Relaxed structures from a DFT study of Ru(EtCp)2 adsorbed on Ru(0001), with a full layer of H in fcc hollows

They can include metastable forms and reference structures, such as a clean host or a free molecule. Learned potentials proposed many of the starting structures, and made any amorphous part.

A slab (C14H34Ru65), relaxed in r2SCAN+rVV10 with the first 32 atoms held:
113
Lattice="10.788 0 0 -5.394 9.3427 0 0 0 31" pbc="T T F"
Ru 0 1.557 5
Ru 2.697 1.557 5
Ru 5.394 1.557 5
Ru 8.091 1.557 5
Ru -1.349 3.893 5
Ru 1.349 3.893 5
Ru 4.045 3.893 5
Ru 6.743 3.893 5
Ru -2.697 6.229 5
Ru 0 6.229 5
Ru 2.697 6.229 5
Ru 5.394 6.229 5
Ru -4.045 8.564 5
Ru -1.349 8.564 5
Ru 1.349 8.564 5
Ru 4.045 8.564 5
Ru 1.349 0.779 7.126
Ru 4.045 0.779 7.126
Ru 6.743 0.779 7.126
Ru 9.44 0.779 7.126
Ru 0 3.114 7.126
Ru 2.697 3.114 7.126
Ru 5.394 3.114 7.126
Ru 8.091 3.114 7.126
Ru -1.349 5.45 7.126
Ru 1.349 5.45 7.126
Ru 4.045 5.45 7.126
Ru 6.743 5.45 7.126
Ru -2.697 7.786 7.126
Ru 0 7.786 7.126
Ru 2.697 7.786 7.126
Ru 5.394 7.786 7.126
Ru 0.005 1.554 9.231
Ru 2.702 1.555 9.235
Ru 5.399 1.554 9.232
Ru 8.096 1.555 9.231
Ru -1.344 3.89 9.232
Ru 1.354 3.89 9.233
Ru 4.05 3.89 9.233
Ru 6.747 3.89 9.232
Ru -2.692 6.226 9.232
Ru 0.005 6.226 9.233
Ru 2.702 6.226 9.231
Ru 5.398 6.226 9.231
Ru -4.041 8.562 9.232
Ru -1.343 8.562 9.233
Ru 1.354 8.561 9.233
Ru 4.05 8.562 9.232
Ru 1.357 0.774 11.337
Ru 4.054 0.774 11.339
Ru 6.749 0.774 11.338
Ru 9.447 0.775 11.335
Ru 0.008 3.11 11.335
Ru 2.705 3.11 11.34
Ru 5.402 3.11 11.339
Ru 8.098 3.109 11.337
Ru -1.341 5.447 11.333
Ru 1.358 5.447 11.339
Ru 4.053 5.446 11.338
Ru 6.75 5.447 11.334
Ru -2.689 7.782 11.338
Ru 0.008 7.782 11.34
Ru 2.705 7.78 11.337
Ru 5.401 7.781 11.337
H -1.347 2.338 12.371
H 1.363 2.331 12.373
H 4.057 2.332 12.377
H 6.752 2.33 12.373
H 0.023 4.663 12.363
H 2.708 4.668 12.378
H 5.404 4.664 12.37
H 8.091 4.662 12.361
H -4.035 7.006 12.368
H -1.339 7.006 12.375
H 1.355 6.997 12.376
H 4.062 6.997 12.374
H -5.387 9.329 12.369
H -2.688 9.337 12.376
H 0.014 9.336 12.378
H 2.709 9.339 12.364
H -0.086 1.526 14.242
H -1.297 4.994 14.167
H 7.98 1.18 14.543
H 7.067 3.759 14.615
H 6.556 6.227 14.674
H 3.589 8.209 14.687
H 1.833 8.18 14.898
H 5.115 5.261 15.006
C -1.314 5.002 15.247
C -0.162 1.538 15.319
C 2.771 8.524 15.341
C 6.103 5.533 15.386
C 8.162 0.703 15.512
C 6.982 4.293 15.568
H 0.757 5.672 15.775
H 1.884 2.186 15.957
C 9.454 1.205 16.07
C -2.439 4.647 16.058
C -0.225 5.361 16.098
H 7.338 1.001 16.167
C 0.882 1.888 16.227
H 6.51 3.602 16.273
H 5.975 6.064 16.331
H 2.902 8.023 16.303
Ru -0.782 3.283 16.479
C -2.031 4.795 17.423
C -0.671 5.233 17.449
C 9.79 1.349 17.456
C 0.364 1.77 17.553
H 9.12 1.169 18.284
H -2.653 4.606 18.286
H -0.083 5.43 18.333
H 0.906 1.965 18.466

A slab (C14H34Ru65), relaxed in r2SCAN+rVV10 with the first 32 atoms held:
113
Lattice="10.788 0 0 -5.394 9.3427 0 0 0 31" pbc="T T F"
Ru 0 1.557 5
Ru 2.697 1.557 5
Ru 5.394 1.557 5
Ru 8.091 1.557 5
Ru -1.349 3.893 5
Ru 1.349 3.893 5
Ru 4.045 3.893 5
Ru 6.743 3.893 5
Ru -2.697 6.229 5
Ru 0 6.229 5
Ru 2.697 6.229 5
Ru 5.394 6.229 5
Ru -4.045 8.564 5
Ru -1.349 8.564 5
Ru 1.349 8.564 5
Ru 4.045 8.564 5
Ru 1.349 0.779 7.126
Ru 4.045 0.779 7.126
Ru 6.743 0.779 7.126
Ru 9.44 0.779 7.126
Ru 0 3.114 7.126
Ru 2.697 3.114 7.126
Ru 5.394 3.114 7.126
Ru 8.091 3.114 7.126
Ru -1.349 5.45 7.126
Ru 1.349 5.45 7.126
Ru 4.045 5.45 7.126
Ru 6.743 5.45 7.126
Ru -2.697 7.786 7.126
Ru 0 7.786 7.126
Ru 2.697 7.786 7.126
Ru 5.394 7.786 7.126
Ru 0.005 1.555 9.234
Ru 2.702 1.554 9.234
Ru 5.399 1.554 9.232
Ru 8.096 1.554 9.232
Ru -1.343 3.89 9.233
Ru 1.353 3.89 9.232
Ru 4.05 3.89 9.23
Ru 6.747 3.89 9.23
Ru -2.692 6.226 9.233
Ru 0.005 6.226 9.232
Ru 2.701 6.226 9.232
Ru 5.399 6.226 9.232
Ru -4.04 8.562 9.232
Ru -1.343 8.562 9.231
Ru 1.353 8.561 9.231
Ru 4.05 8.562 9.232
Ru 1.357 0.775 11.339
Ru 4.053 0.773 11.338
Ru 6.75 0.772 11.338
Ru 9.447 0.774 11.339
Ru 0.008 3.111 11.339
Ru 2.704 3.111 11.338
Ru 5.4 3.111 11.333
Ru 8.1 3.111 11.335
Ru -1.341 5.445 11.34
Ru 1.356 5.446 11.339
Ru 4.053 5.444 11.336
Ru 6.75 5.446 11.336
Ru -2.688 7.783 11.338
Ru 0.008 7.783 11.339
Ru 2.703 7.783 11.335
Ru 5.402 7.783 11.332
H 0.009 0 12.373
H 8.101 0 12.375
H -1.34 2.33 12.376
H 1.362 2.33 12.376
H 4.057 2.333 12.368
H 6.749 2.32 12.362
H -2.68 4.668 12.371
H 0.011 4.667 12.377
H 2.706 4.67 12.374
H 5.396 4.673 12.369
H -4.024 6.999 12.361
H -1.339 7.002 12.375
H 1.354 6.999 12.372
H 4.052 6.993 12.356
H -2.688 9.337 12.377
H 0.014 9.336 12.377
H 6.713 3.781 14.121
H 5.316 7.427 14.176
H 4.001 3.89 14.541
H 2.939 7.829 14.566
H -2.838 7.694 14.673
H 4.637 1.469 14.795
H 3.156 6.109 14.889
H 2.91 1.72 15.078
C 6.698 3.86 15.197
C 5.77 7.491 15.153
C 2.811 7.051 15.323
C -3.621 7.629 15.416
C 3.91 1.942 15.46
C 4.148 3.453 15.534
H 1.742 6.961 15.523
H -1.932 4.164 15.705
C 5.526 3.777 16.013
C 7.833 4.061 16.035
H 3.408 3.915 16.194
Ru 6.47 5.749 16.288
H 4.008 1.481 16.446
C 5.068 7.444 16.398
C 3.583 7.39 16.591
C -3.448 7.67 16.832
H 3.248 8.366 16.965
C 5.952 3.928 17.371
C 7.372 4.105 17.387
H 3.351 6.669 17.381
C 6.05 7.549 17.435
H -2.508 7.768 17.355
H 5.305 3.911 18.236
H 7.985 4.246 18.264
H 5.843 7.545 18.495
